ordered Mn3Sn0.5Ge0.5 (space group P4/mmm) (+1% uniaxial strain along [100]) was studied in LDA (remark: not the ground state), where its net magnetization equals 1.82 Bohr magnetons per atom.

When unstrained CoFe (Pm-3m) is measured, the saturation moment per atom is 2.5 μB (0 K). B2 CoFe (space group Pm-3m) (-3% uniaxial strain along [110]) was studied in r2SCAN, where its net magnetization equals 2.40 Bohr magnetons per atom.

Fe5Co3 (space group Im-3m) (+1.6% biaxial strain in the (001) plane) was studied in WC, where its net magnetization equals 2.27 Bohr magnetons per atom.

Within r2SCAN, LaAuCoGe2 (space group I-4m2) is found to have a net magnetization of 0.34 Bohr magnetons per atom.

Within PW91, a 2D sheet of Sn2VSe6 is found to have a net magnetization of 0.11 Bohr magnetons per atom.

Within revTPSS, cubic Laves phase TaCo2 is found to have a net magnetization of 0.25 Bohr magnetons per atom.

Experiment gives unstrained MnSi (B20, P213) a saturation moment per atom of 0.2 μB (spontaneous moment per Mn; helimagnetic in zero field). Within LDA, FeSi-type manganese monosilicide (+2% biaxial strain in the (111) plane) is found to have a net magnetization of 0.53 Bohr magnetons per atom.

Within PW91, VNbO4 (space group P2_1/c) (spins ferromagnetic) is found to have a net magnetization of 0.33 Bohr magnetons per atom.

VSnS2Se2 (space group P3m1) (+1% biaxial strain in the (0001) plane) was studied in PBE+D3(BJ), where its net magnetization equals 0.17 Bohr magnetons per atom.

Within RPBE, Ni4TiSiO8 (space group F-43m) is found to have a net magnetization of 0.57 Bohr magnetons per atom.

Within PBE, Co5Cu3 (space group P-6m2) is found to have a net magnetization of 1.01 Bohr magnetons per atom.

Within PBEsol, FeVO4 (space group Cmmm) is found to have a net magnetization of 0.26 Bohr magnetons per atom.

Within r2SCAN+rVV10, VHfSSe3 (space group P3m1) is found to have a net magnetization of 0.18 Bohr magnetons per atom.

Within r2SCAN, a 2D sheet of CoCrS2Br2 is found to have a net magnetization of 0.50 Bohr magnetons per atom.

PdCoOTe (space group R3m) was studied in r2SCAN, where its net magnetization equals 0.66 Bohr magnetons per atom.

Na2CoSnO4 (space group C2/m) (+2% biaxial strain in the (001) plane) was studied in r2SCAN, where its net magnetization equals 0.38 Bohr magnetons per atom.